{"formula": "Al6Re", "sg": "Cmcm", "case": "no deviation from stoichiometry", "xc": "RPBE + transition-state theory with r²SCAN vibrations", "remark": "the same calculation in r2SCAN missed its lab check on diffusion in compounds; a lower path may exist", "local Arrhenius slope −k_B ∂ln D/∂(1/T) at 300 °C for net-transport, non-tracer D of whole formula units along a [eV]": 3.83, "log10 D_a of whole formula units (D_a in cm²/s, net transport along a, not tracer) at 100 °C": -49.7, "log10 D_a of whole formula units (D_a in cm²/s, net transport along a, not tracer) at 300 °C": -31.7, "log10 D_a of whole formula units (D_a in cm²/s, net transport along a, not tracer) at 400 °C": -26.7}